| Formula | Case | Method | Remark | ΔE of reaction with adsorbates at infinite separation [eV] |
|---|---|---|---|---|
| reaction Ru(CH2CHCH2)2(cod)* + O* → Ru(CH2CHCH2)(CH2CCH2)(cod)* + OH* on Ru(0001) | cod: 1,5-cyclooctadiene | rev-vdW-DF2 | this method puts whole depositions too far uphill; a bond is so stretched that an adsorbate may be little more than its pieces | -1.39 |